dissociation of adsorbed NH3 into adsorbed NH2 and H on CO-precovered Mo(110) (12.5 CO per nm²), 1.12 nm² cell by harmonic transition-state theory on r2SCAN+rVV10//rev-vdW-DF2 (remark: the same calculation in rev-vdW-DF2 missed its lab check on clean surfaces' barriers; any barrier to entering the layer is left out) -> log10 of the reactive sticking coefficient at 300 °C, neglecting site blocking by the layer -1.2
reactant-side complex (gas-phase oxidative addition, W(CO)5 + SiH2Cl2 → W(SiH2Cl)Cl(CO)5), singlet by PW6B95-D3(BJ)//ωB97X-D3(BJ) (remark: not checked against measurements) -> H(298 K) − ΣH(free reactants, 298 K) -92.5 kJ mol⁻¹
neutral Al atom interacting with a neutral Hf atom in vacuum, lowest electronic state found, classical scattering by the repulsive part of the potential, by centre-of-mass energy by scalar-relativistic ωB97M-V (remark: not checked against measurements) -> momentum-transport cross section for collisions at 100 eV 3.93 Å², momentum-transport cross section for collisions at 300 eV 2.33 Å², momentum-transport cross section for collisions at 1000 eV 1.18 Å², momentum-transport cross section for collisions at 3000 eV 0.597 Å²
Mo6SbS8 (R-3), r2SCAN structure by r2SCAN + spin-orbit coupling + Boltzmann transport with a constant mean free path (remark: not checked against measurements) -> orbital magnetoresistance with the field perpendicular to the current (three-axis average, field × mean free path = 100 T nm) 1.5 %, orbital magnetoresistance with the field perpendicular to the current (three-axis average, field × mean free path = 1000 T nm) 42 %, orbital Δρ/ρ (B ∥ I, three-axis average, Bℓ = 100 T nm) 0.86 %, orbital Δρ/ρ (B ∥ I, three-axis average, Bℓ = 1000 T nm) 22 %
splitting of an adsorbed N2H4 molecule into 2 NH2 adspecies on Ir(111) by RPBE//rev-vdW-DF2 -> barrier height from the adsorbed reactant to the transition state 0.20 eV, energy of the activated complex relative to the reactant in the gas phase -0.54 eV
the gas-phase reaction GaMeCl2 → GaMeCl + Cl by ωB97M-V//PBE0-D3(BJ) (remark: not checked against measurements) -> bond dissociation enthalpy at 298 K 425.6 kJ mol⁻¹, free energy change ΔG for the reaction at 298 K, 1 bar 386 kJ mol⁻¹, free energy change ΔG for the reaction at 500 K, 1 bar 358 kJ mol⁻¹, free energy change ΔG for the reaction at 700 K, 1 bar 331 kJ mol⁻¹
gas-phase dissociation HiPr-amd → (CH3)2CHNC(CH3)NH + iPr, parent molecule: N,N'-diisopropylacetamidine by ωB97M-V//ωB97X-D3(BJ) (remark: not checked against measurements) -> bond dissociation energy at 0 K 3.40 eV
clean amorphous InGaZnO4 surface, surface O atom (bonded to 2 Ga, and to Zr of the adsorbate; 0.2 Å below the adsorbate-free surface's top heavy atom) beside intact adsorbed ZrCp(NMe2)3, coverage 0.86 per nm² by HSE06 ΔSCF on r2SCAN+rVV10 geometries (remark: its lab check passed, but had no case like this; one small patch, and a learned potential made the glass; at best metastable, as a reacted form is lower) -> oxygen 1s ionisation energy referred to the adsorbate-free surface's vacuum level after calibration against a single measured line 535.88 eV, O 1s relative binding energy (substrate line set to zero) -0.16 eV
W(110) with 3.5 Cl per nm² on its terrace, etch step *WCl3 + *Cl → WCl4(g) (the W is an adatom, and takes Cl from the terrace), 1.13 nm² cell by r2SCAN+rVV10 (remark: not checked against measurements; a structure isn't fully relaxed) -> ΔE_rxn (to adsorbed products) 0.52 eV
gas-phase reaction TeF2 + NH3 → TeF(NH2) + HF by ωB97M(2)//PBE0-D3(BJ) (remark: not checked against measurements; the barrier from the reactants' complex may be much higher) -> ΔH‡ (298 K), one step, relative to separated reactants 65.4 kJ mol⁻¹
N at the Σ11 (113)[1-10] STGB in fcc Rh, interstitial, 8.35 solute atoms per nm² by r2SCAN + Landauer transport (remark: this method missed its lab check on pure metals' clean boundaries; may not be converged) -> ΔRA relative to the clean boundary 0.323 fΩ m², specific resistance (resistance × area) 0.517 fΩ m², mean probability of electron backscattering at the interface 54.9 %, ballistic Landauer conductance per unit area 1.061 ×10¹⁵ S/m²
the gas-phase reaction NH3 + Si(OH)(OSiH3)3 → H2O + Si(NH2)(OSiH3)3, second reactant: a molecular model of a lone silanol; surface modeled: silica by ωB97M-V//ωB97X-D3(BJ) (remark: not checked against measurements) -> enthalpy change from reactants to products at 298 K 42.6 kJ mol⁻¹, Gibbs free energy of reaction at 100 °C and 1 bar 43.4 kJ mol⁻¹, Gibbs free energy of reaction at 200 °C and 1 bar 43.2 kJ mol⁻¹, Gibbs free energy of reaction at 300 °C and 1 bar 42.9 kJ mol⁻¹, Gibbs free energy of reaction at 400 °C and 1 bar 42.5 kJ mol⁻¹
TiIrSi (Pnma), r2SCAN structure, axes b < a < c by r2SCAN + spin-orbit coupling -> areal ballistic conductance for transport normal to the (111) plane 0.398 ×10¹⁵ S/m²
gas-phase dissociative electron attachment e⁻ + Hhfac → CF3C(OH)CHCO⁻ (rearranged) + CF3, parent molecule: hexafluoroacetylacetone (enol) by PBE0-D3(BJ)//ωB97X-D3(BJ) (remark: not checked against measurements) -> thermochemical reaction threshold ΔE(0 K) 0.13 eV
neutral Be atom interacting with a neutral Zn atom in vacuum, lowest electronic state found, the interaction energy over the bare nuclei's repulsion by scalar-relativistic r2SCAN (remark: not checked against measurements) -> screening function at r = 0.35 Å 0.138, screening function at r = 0.4 Å 0.114, screening function at r = 0.45 Å 0.0948, screening function at r = 0.5 Å 0.0789, screening function at r = 0.6 Å 0.0538, screening function at r = 0.7 Å 0.0366
a Si dangling bond (backed by two Si and one O) near the interface of HfO2/SiO2 on Si(001), 0.5 Å into the Si from interface 4, the lower (001) face of Si against SiO2, total charge 0, reaction: Si-H + H2O → Si-OH + H2 by r2SCAN+rVV10 + transition-state theory with a kT/h prefactor (remark: one path at one site in one model; more than one step, with one saddle converged; not checked against measurements) -> log₁₀ of the forward reaction rate (s⁻¹) including zero-point energy at 125 °C -16.0, log₁₀ of the forward reaction rate (s⁻¹) including zero-point energy at 400 °C -3.9
amorphous mixed oxide of indium, gallium and zinc in the atomic proportions 1:3:2, O atom (of a hydroxyl; neighbours Ga at 1.89 Å (which has 4 O), Zn at 2.10 Å (4 O); H at 0.970 Å; 0.97 Å from the defect) at interstitial H (charge +1; as a hydroxyl; nearest metals Ga at 2.3 Å, Zn at 2.4 Å, Ga at 3.3 Å, Zn at 3.3 Å and Zn at 3.4 Å) by HSE06 on r2SCAN geometries (remark: such values missed their lab check; a learned potential made the glass; the sign means little, as η is near 1) -> C_Q (e²qQ/h) of ¹⁷O 7.00 MHz, η (EFG) 0.93
MgO (magnesia), H_i defect, charge 0, spin 1/2, about Td symmetry, nucleus: Mg with 6 O at 2.06 to 2.11 Å, 3.51 Å from the atom with the most spin, mean of 12 alike by PBEsol on HSE06 geometries (remark: this charge is never the stable one; the isotropic part lacks core polarization) -> ²⁵Mg isotropic hyperfine coupling constant -1.17 MHz, magnesium-25 anisotropic HFCC b defined by A∥ = a_iso + 2b -0.16 MHz
gas-phase reaction Cu(acac)2 → Cu(acac) + acac, acac: acetylacetonate by RPBE//PBE0-D3(BJ) (remark: not checked against measurements) -> molar enthalpy of reaction at 298 K 244.6 kJ mol⁻¹
(La, Ta)-codoped t-ZrO2 (P42/nmc) with dopants on 12.5% and 12.5% of cation sites, respectively, stress-free, one quasi-random Zr24La4Ta4O64 cell by r2SCAN+rVV10 -> ECN of La 7.9, mean bond length around La 2.429 Å, ECN of Zr 6.7, mean bond length around Zr 2.158 Å, ECN of Ta 4.9, mean bond length around Ta 1.948 Å
gaseous LuI⁻, doublet, anion of: lutetium monoiodide by ωB97X-D3(BJ) (remark: more diffuse functions might bind the anion more) -> interatomic distance d(Lu-I) 2.776 Å
gaseous ZnMe(iBu), name: isobutyl(methyl)zinc by B2GP-PLYP-D3(BJ)//ωB97X-D3(BJ) -> vertical ionisation energy (VIE) 8.82 eV
CH3CH(CH2)NC(CH3)NC(CH2)CH2 adsorbed on Cu(111) by optB88-vdW//rev-vdW-DF2 (remark: the same calculation in rev-vdW-DF2 missed its lab check) -> formation energy taking CH4(g), NH3(g) and H2(g) as reference states 8.22 eV
the aqueous cleavage of the Si-Si bond of SiH(SiH3)F-SiH3 (a cluster model of silicon) by water, 3 further explicit waters, in pure water, associative path by LC-ωPBE-D3(BJ)/SMD//B3LYP-D4 (remark: this method missed its lab check) -> Gibbs free energy of association of the separated reactants into the reactant complex at 25 °C 16.7 kJ mol⁻¹, relative Gibbs energy of the intermediate adduct (25 °C, separated reactants taken as zero) 67.6 kJ mol⁻¹, free energy of the second transition state (Si–Si bond breaking, 2 hydrogen transfers) with respect to the isolated reactants at 25 °C 101.3 kJ mol⁻¹, ΔG of the product complex vs. separated reactants (25 °C) -74.8 kJ mol⁻¹